We ran DFT (PBEsol) on NiAs-type TiS and found that its N(E) within ~0.4 eV of E$_{F}$ is 0.555 states/eV per atom.
We ran PET-OMat-S (machine-learned potential) on Ca3Pt2In3 (P-62m) (remark: without LO-TO splitting) and found that its highest optical phonon frequency at Γ is 199 1/cm.
We ran AM05 on NaSrGaF$_{6}$ (P312, #149) (remark: doubtful: it includes the strain energy of another functional's geometry) and found that its formation energy from the elements is -3.05 eV atom⁻¹.
We ran DFT (PBEsol) on ZrPd$_{7}$As$_{2}$ (I4/mmm, #139) and found that its calculated E$_{gap}$ is 0.00 eV.
When an aluminum atom occupying a germanium lattice site (AlGe) (site 2 of 3) in ScGe$_{2}$ (C2/c, #15) (substituted fraction x = 1/32) is calculated with r²SCAN+SOC (remark: doubtful: it includes the strain energy of another functional's geometry), the substitution energy is 0.16 eV.
When a tungsten atom occupying an indium lattice site (WIn) in chalcopyrite CuInS$_{2}$ (I$\bar{4}$2d, #122) (substituted fraction x = 1/10) is calculated with r2SCAN meta-GGA, the cell parameter a is 5.497 angstrom, the unit-cell edge length c is 11.13 angstrom, the doped-site bond distance d$_{avg}$, averaged over the 4 nearest neighbours is 2.312 angstrom and the relative change in volume per atom is -0.855 %.
When a neutral hafnium antisite on the zirconium site (HfZr) (next to 6 Se) in ordered Hf$_{0.5}$Zr$_{0.5}$Se$_{1.5}$Te$_{0.5}$ (C2/m, #12) (36-atom supercell) is calculated with HISS, the calculated largest energy gap near the Fermi level is 0.675 eV and the calculated energy gap between occupied and unoccupied states is 0.675 eV.
When the (111) surface of PdZn3 (Pm-3m) (8.8 Å film) is calculated with r2SCAN meta-GGA, the surface formation energy is 1.04 J/m^2.
We ran MACE-MPA-0+D3(BJ) (machine-learned potential) on the (010) KHO surface (P2$_{1}$/c, #14) (7.9 Å thick) and found that its surface formation energy is 0.48 J/m^2.
We ran DFT (PBEsol) on Pb$_{2}$CdS$_{2}$Se (P1, #1) (remark: doubtful: it relaxed to a cell whose proportions differ from the given one's by over 8%) and found that its average electron effective mass is 0.22 mₑ.
We ran DFT (PBEsol) on MnFe$_{2}$Ni$_{2}$ (P4/mmm, #123) (remark: doubtful: it relaxed to a cell whose proportions differ from the given one's by over 8%) and found that its formation energy from the elements is -0.01 eV atom⁻¹.
We ran DFT (PBEsol) on Mg8Au3Bi2 (Cmmm) and found that its K$_{0}$ is 52 GPa.
When a neutral In vacancy in Li2InGaSe4 (I-4) (40-atom cell, from the pure elements) is calculated with MACE-MPA-0 (machine-learned potential), the E$_{form}$ is 3.83 eV.
When the (001) ZrCuGe surface (P4/nmm, #129) (6.7 Å thick) is calculated with HSE06 hybrid DFT, the calculated E$_{gap}$ is 0.00 eV.
When the (110) ordered In$_{0.6}$Ga$_{0.4}$Te surface (I4/mmm, #139) (12.1 Å thick) is calculated with HSE12, the N(E) within ~0.2 eV of E$_{F}$ is 0.313 states/eV per atom.
We ran HSE06 hybrid DFT on a neutral yttrium vacancy (VY) in Ca$_{5}$Y$_{3}$S$_{8}$ (R$\bar{3}$m, #166) (32-atom supercell) and found that its N(E) within ~0.4 eV of E$_{F}$ is 0.180 states/eV per atom.
We ran HSE06 hybrid DFT on a neutral chlorine vacancy (VCl) in Pd$_{2}$OCl$_{2}$ (I4$_{1}$/amd, #141) (30 atoms per supercell, pure elements as reference) (remark: doubtful: it includes the strain energy of another functional's geometry) and found that its E$_{form}$ is 2.52 eV.
When a neutral phosphorus vacancy (VP) (site 1 of 2) in Ga$_{3}$P$_{2}$As (P6$_{3}$mc, #186) (36 atoms per supercell, pure elements as reference) is calculated with DFT-LDA (remark: doubtful: it includes the strain energy of another functional's geometry), the E$_{form}$ is 3.56 eV.
We ran AM05 on Ca2PN3 (Cmce) (remark: doubtful: it includes the strain energy of another functional's geometry) and found that its formation energy from the elements is -1.32 eV atom⁻¹.
We ran DFT (PBEsol) on a neutral hydrogen interstitial defect (H$_{\mathrm{i}}$) in Ca$_{2}$Rh$_{3}$CuSb$_{4}$ (P$\bar{4}$m2, #115) (30-atom supercell) and found that its N(E) within ~0.4 eV of E$_{F}$ is 0.518 states/eV per atom.
We ran DFT (PBEsol) on a cobalt atom occupying a nickel lattice site (CoNi) (next to 12 Ni) in CrNi$_{3}$ (P4/mmm, #123) (substituted fraction x = 1/27) and found that its substitution energy is 0.25 eV.
When RuCu3Al4 (P4/mmm) is calculated with DFT (PBEsol), the N(E) within ~0.4 eV of E$_{F}$ is 0.342 states/eV per atom.
When a neutral Pt vacancy in Fe3CoPtNi3 (Fmmm) (32-atom cell, from the pure elements) is calculated with BEEF-vdW (remark: doubtful: it includes the strain energy of another functional's geometry), the E$_{form}$ is 1.61 eV.
We ran rVV10 on a 2D form of ordered W$_{0.5}$Mo$_{0.5}$S$_{0.5}$Se$_{1.5}$ (P2/m, #10) (number of layers: 2) and found that its ionization potential (IP) is 5.49 eV.